Calculated properties

| Formula | Space group | System | Method | Remark | Result |
|---|---|---|---|---|---|
| distorted cubic TaN(100) without adsorbates | - | C atom (bonded to O and 2 C) of intact adsorbed hexafluoroacetylacetone (enol), adsorption density 0.65 nm⁻² | RPBE ΔSCF on r2SCAN+rVV10 geometries | not checked against measurements; the thin slab distorts; the surface is metastable, as it has a lower form; the slab is probably too thin, so it may be 0.4 eV off | core-level C 1s binding-energy shift (relative to C bonded to O and 2 C in gaseous Hhfac, 1.23, 1.43 and 1.54 Å from its heavy neighbours, after adding the adsorbate-free surface's work function) -4.56 eV |
| clean ($\bar{1}$11) face of HfO$_2$ in the monoclinic phase | - | C atom (bonded to 2 C and N) of intact adsorbed aniline, adsorption density 0.76 nm⁻² | HSE06 ΔSCF on r2SCAN+rVV10 geometries | not checked against measurements | C 1s core-level shift relative to C bonded to N and 2 C in gas-phase aniline -0.04 eV |
| bare NiSi(010), in the setting Pnma, whose b is the shortest axis | - | C atom (in C4H10AlO; bonded to 3 H and C; one of 2 alike) of reacted AlMe2(OiPr) (split into C4H10AlO (on Ni and Si) and CH3 (on Si)), coverage 0.44 per nm² | RPBE ΔSCF on r2SCAN+rVV10 geometries | not checked against measurements; the thin slab distorts; the surface is metastable, as it has a lower form; other products may be lower | core-level C 1s binding-energy shift (relative to C bonded to 3 H and C in gaseous AlMe2(OiPr), after adding the adsorbate-free surface's work function) -0.71 eV |
| (101) surface of α-cristobalite SiO$_2$ with NH$_2$ at a coverage of 4.9 nm⁻² | - | C atom (in C9H24HfN3; bonded to 2 H, N and C; one of 3 alike) of the adsorbed product of the step N-H* + Hf(NEtMe)4 → N-Hf(NEtMe)3* + HNEtMe, adsorption density 0.61 nm⁻² | HSE06 ΔSCF on r2SCAN+rVV10 geometries | not checked against measurements; one of several forms of this termination; the surface is metastable, as it has a lower form; the product may have lower forms | C 1s core-level shift with respect to C bound to 2 H, N and C in gaseous TEMAH -1.00 eV |
| 4H-SiC | P63mc | Mo on Si's site, 4H polytype, charge +2, on the Si site with 4 C at 1.89 to 1.90 Å, atom: C with 3 Si at 1.93 to 1.94 Å and 1 Mo at 1.94 Å, 1.9 Å from the defect | HSE06 ΔSCF on r2SCAN geometries | such values missed their lab check | carbon 1s core-electron binding energy minus its value at the same site in the defect-free lattice 1.36 eV; C 1s core-level shift with respect to the site-averaged pristine bulk value 1.34 eV |
| sapphire (Al$_2$O$_3$) | - | carbon–vacancy defect pair (CO–VO), charge +2, atom: C with 1 O at 1.75 Å and 3 Al at 1.96 to 2.13 Å, part of the defect | PBEsol ΔSCF on r2SCAN geometries | such values missed their lab check; less sure, as charge may have moved towards the hole | C 1s core-level shift with respect to C_Al in the +1 charge state -6.62 eV |
| clean Cu(111) surface | - | C atom (bonded to 2 H, C and Ga; one of 3 alike) of intact adsorbed GaEt3, adsorption density 1.14 nm⁻² | PBEsol ΔSCF on r2SCAN+rVV10 geometries | not checked against measurements | core-level C 1s binding-energy shift (relative to C bonded to 2 H, C and Ga in gaseous GaEt3, after adding the adsorbate-free surface's work function) -1.61 eV |
| a-InGaZnO$_4$ (6.9 OH/nm²) | - | C atom (in C10H14InO4; bonded to O and 2 C; one of 4 alike) of the adsorbed product of the step O-H* + In(acac)3 → O-In(acac)2* + Hacac, adsorption density 0.86 nm⁻² | r2SCAN ΔSCF on r2SCAN+rVV10 geometries | not checked against measurements; one small patch, and a learned potential made the glass; the surface is metastable, as it has a lower form; the product may have lower forms; less sure, as electrons probably drifted into a level that the hole pulls down | core-level C 1s binding-energy shift (relative to C bonded to O and 2 C in gaseous In(acac)3) -0.23 eV; final-state (screening) part of the C 1s shift (relative to C bonded to O and 2 C in gaseous In(acac)3) -0.74 eV |
| 4H-SiC/SiO$_2$ heterostructure formed on the polar faces (model no. 4) | - | C atom (bonded to 1 O at 1.40 Å and 3 C at 1.63 to 1.67 Å; bonded to the added O; 0.9 Å into the 4H-SiC from the interface at the Si face (0001) of 4H-SiC) at a C dangling bond (backed by three C, a C on a Si site of the top layer) with added OH (charge 0; 0.2 Å into the amorphous SiO2 from the interface at the Si face (0001) of 4H-SiC) in a stack | r2SCAN ΔSCF on HSE06 geometries | atoms' shifts narrowly missed their lab check; one small model of the interface | defect-induced shift in the C 1s binding energy of the same atom 1.46 eV |
| F-covered Si(100)-p(2×1) with all dimers doubly occupied (one F per dimer Si) | - | C atom (in C2H5; bonded to 3 H and C) of reacted GaEt3 (split into C4H10FGa (with F from the slab, with no bond to the surface) and C2H5 (on Si)), adsorption density 0.85 nm⁻² | PBEsol ΔSCF on r2SCAN+rVV10 geometries | not checked against measurements; other products may be lower | C 1s core-level shift (CLS) referenced to the C atom with 3 H and one C as neighbors in an isolated GaEt3 molecule 0.13 eV |
| clean Rh(111) surface | - | C atom (bonded to O and Co; one of 2 alike) of intact adsorbed dicobalt hexacarbonyl tert-butylacetylene, adsorption density 1.01 nm⁻² | RPBE ΔSCF on r2SCAN+rVV10 geometries | not checked against measurements; at best metastable, as a reacted form is lower | core-level C 1s binding-energy shift (relative to C bonded to O and Co in gaseous CCTBA, after adding the adsorbate-free surface's work function) -1.99 eV |
| Mo(110) with one threefold-site O atom per two top-layer Mo atoms (2×1 periodicity) | - | C atom (bonded to O and Ru, and to 2 Mo of the surface) of intact adsorbed tricarbonyl(1,3-cyclohexadiene)ruthenium, adsorption density 0.89 nm⁻² | RPBE ΔSCF on r2SCAN+rVV10 geometries | not checked against measurements; at best metastable, as a reacted form is lower | core-level C 1s binding-energy shift (relative to C bonded to O and Ru in gaseous Ru(chd)(CO)3, after adding the adsorbate-free surface's work function) -2.50 eV |
| C | Fd$\bar{3}$m | substitutional hafnium (HfC), charge 0, atom: C with 3 C at 1.47 to 1.54 Å and 1 Hf at 1.89 Å, 1.9 Å from the defect | r2SCAN ΔSCF | such values missed their lab check | ΔBE(C 1s) vs. defect-free bulk -2.22 eV; C 1s BE shift due to initial-state effects, relative to the perfect lattice -2.06 eV; ΔE$_B$(C 1s) due to final-state effects (vs. the pristine host) -0.16 eV |
| pristine (001) facet of C54-type TiSi$_2$ | - | C atom (in C2H6NSn; bonded to 3 H and N, and to Ti of the surface) of reacted Sn(NMe2)4 (split into C2H6NSn (on Si and Ti), 2 × C2H6N (on Ti) and C2H6N (on Si)), adsorption density 0.64 nm⁻² | RPBE ΔSCF on r2SCAN+rVV10 geometries | not checked against measurements; the thin slab distorts; the surface is metastable, as it has a lower form; other products may be lower | C 1s core-electron binding energy shift (ΔCEBE) relative to C attached to 3 H and one N in gaseous TDMASn, corrected by adding the work function of the surface without adsorbates -1.51 eV |
| (111)-oriented CoSi$_2$ with a bare surface ending in the atomic planes Si, Co, Si | - | C atom (bonded to 3 H and C; one of 4 alike) of intact adsorbed Hf(NEtMe)4, adsorption density 0.91 nm⁻² | r2SCAN ΔSCF on r2SCAN+rVV10 geometries | not checked against measurements; the hole is probably overscreened in this small cell | core-level C 1s binding-energy shift (relative to C bonded to 3 H and C in gaseous Hf(NEtMe)4, after adding the adsorbate-free surface's work function) 0.60 eV; final-state (screening) part of the C 1s shift (relative to C bonded to 3 H and C in gaseous Hf(NEtMe)4, after adding the adsorbate-free surface's work function) -1.42 eV |
| beta-Si3N4 | P63/m | C on N's site next to Ge on Si's site, charge -1, on the N site with 3 Si at 1.73 to 1.74 Å, atom: C with 2 Si at 1.73 Å and 1 Ge at 1.80 Å, part of the defect | PBEsol ΔSCF on r2SCAN geometries | such values missed their lab check | C 1s core-level shift with respect to C_Si in the 0 charge state -8.29 eV |
| clean (100)-oriented MgO surface | - | C atom (bonded to 3 H and N; one of 2 alike) of intact adsorbed HNMe2, adsorption density 0.71 nm⁻² | HSE06 ΔSCF on r2SCAN+rVV10 geometries | not checked against measurements | core-level C 1s binding-energy shift (relative to C bonded to 3 H and N in gaseous HNMe2) -0.49 eV |
| O(2×2)/Ru(0001) surface with hcp-site O at 1/4 ML coverage | - | C atom (bonded to 2 C, and to 2 Ru of the surface; one of 2 alike) of intact adsorbed 3-hexyne, adsorption density 0.99 nm⁻² | RPBE ΔSCF on r2SCAN+rVV10 geometries | not checked against measurements | core-level C 1s binding-energy shift (relative to C bonded to 2 C in gaseous hexyne, after adding the adsorbate-free surface's work function) -1.07 eV |
| clean W(110) surface | - | C atom (in C2H5S; bonded to 2 H, C and S) of the adsorbed product of the step EtSH → SEt* + H* (EtSH dissociates at a bond to H), adsorption density 0.88 nm⁻² | r2SCAN ΔSCF on r2SCAN+rVV10 geometries | not checked against measurements; the product may have lower forms | core-level C 1s binding-energy shift (relative to C bonded to 2 H, C and S in gaseous EtSH, after adding the adsorbate-free surface's work function) -1.70 eV; initial-state part of the C 1s shift (relative to C bonded to 2 H, C and S in gaseous EtSH, after adding the adsorbate-free surface's work function) 1.32 eV; final-state (screening) part of the C 1s shift (relative to C bonded to 2 H, C and S in gaseous EtSH, after adding the adsorbate-free surface's work function) -3.02 eV |
| clean (100)-oriented TiN surface | - | C atom (bonded to 2 F and C, and to Ti of the surface; one of 2 alike) of intact adsorbed hexafluorobutadiene, adsorption density 0.86 nm⁻² | PBEsol ΔSCF on r2SCAN+rVV10 geometries | not checked against measurements; partly dissociated, with a bond stretched by over 18%; at best metastable, as a reacted form is lower | C 1s binding energy shift with respect to C bound to 2 F and another C in gaseous C$_4$F$_6$ (adsorbate-free surface's work function added) -5.76 eV |
| clean Ir(111) surface | - | C atom (bonded to 3 H and C; C-C 1.50 Å) of intact adsorbed acetylacetone (enol), adsorption density 0.98 nm⁻² | r2SCAN ΔSCF on r2SCAN+rVV10 geometries | not checked against measurements | core-level C 1s binding-energy shift (relative to C bonded to 3 H and C in gaseous Hacac, 1.49 Å from its heavy neighbour, after adding the adsorbate-free surface's work function) -1.30 eV; initial-state part of the C 1s shift (relative to C bonded to 3 H and C in gaseous Hacac, 1.49 Å from its heavy neighbour, after adding the adsorbate-free surface's work function) 1.04 eV; final-state (screening) part of the C 1s shift (relative to C bonded to 3 H and C in gaseous Hacac, 1.49 Å from its heavy neighbour, after adding the adsorbate-free surface's work function) -2.34 eV |
| bare bixbyite In2O3(111) | - | C atom (in C5H7O2; bonded to 3 H and C; one of 2 alike) of reacted acetylacetone (enol) (split into C5H7O2 (on In) and H (on O)), coverage 0.56 per nm² | r2SCAN ΔSCF on r2SCAN+rVV10 geometries | not checked against measurements; other products may be lower | C 1s binding energy shift relative to C bonded to 3 H and C in gas-phase Hacac (1.49 Å from its heavy neighbor) -0.94 eV; initial-state part of the C 1s shift (relative to C bonded to 3 H and C in gaseous Hacac, 1.49 Å from its heavy neighbour) 0.37 eV; final-state (screening) part of the C 1s shift (relative to C bonded to 3 H and C in gaseous Hacac, 1.49 Å from its heavy neighbour) -1.31 eV |
| clean (110)-oriented GaAs surface | - | C atom (in C6H18HfN3; bonded to 3 H and N; one of 6 alike) of the adsorbed product of the step Hf(NMe2)4 → Hf(NMe2)3* + NMe2*, adsorption density 0.74 nm⁻² | PBEsol ΔSCF on r2SCAN+rVV10 geometries | not checked against measurements; the product may have lower forms | C 1s core-level shift with respect to C bound to 3 H and N in gas-phase Hf(NMe2)4 -0.41 eV |
| hydroxylated (001) surface of anatase TiO$_2$ with 4.7 terminal OH groups per nm² | - | C atom (in C6H19N2Si, which has no bond to the surface; bonded to 3 H and Si; C-Si 1.85 Å) of reacted SiMe2(NMe2)2 (turned into C6H19N2Si (with H from the slab, with no bond to the surface)), adsorption density 0.78 nm⁻² | r2SCAN ΔSCF on r2SCAN+rVV10 geometries | not checked against measurements; the real surface's full reconstruction is left out; other products may be lower | C 1s CLS (ref.: C bonded to 3 H and 1 Si in BDMADMS gas) 0.88 eV; initial-state C 1s CLS (ref.: C bonded to 3 H and Si in gas-phase BDMADMS) 1.77 eV; C 1s core-level shift due to final-state relaxation (reference: carbon attached to 3 H and one Si in an isolated SiMe2(NMe2)2 molecule) -0.89 eV |
| clean (110)-oriented InP surface | - | C atom (bonded to O and 2 C; one of 2 alike) of intact adsorbed acetylacetone (enol), adsorption density 0.68 nm⁻² | PBEsol ΔSCF on r2SCAN+rVV10 geometries | not checked against measurements; less sure, as electrons probably drifted into a level that the hole pulls down | shift in carbon 1s binding energy from that of carbon bonded to O and 2 C in gaseous acetylacetone at heavy-atom distances of 1.25, 1.43 and 1.50 Å -1.12 eV |